First-principles data

r2SCAN+rVV10 gives tetragonal-phase (P4mm) PbTiO3(001) with RuO2-terminated SrRuO3(001) top and bottom contacts shorted together (25 cation planes thick, ending in PbO, cubic perovskite SrRuO3 strained to fit the film, abrupt single-domain model, at the interface that the polarization points toward) (remark: not checked against measurements) a N_contacts/A for Pb(film)–Ru(electrode) of 26.6 per nm², a length of the shortest contact between lead in the film and ruthenium in the electrode of 3.26 Å, an interatomic distance averaged over Pb(film)···Ru(electrode) contacts of 3.26 Å, a N_contacts/A for Pb(film)–Sr(electrode) of 6.6 per nm², a length of the shortest contact between lead in the film and strontium in the electrode of 3.85 Å and an interatomic distance averaged over Pb(film)···Sr(electrode) contacts of 3.85 Å.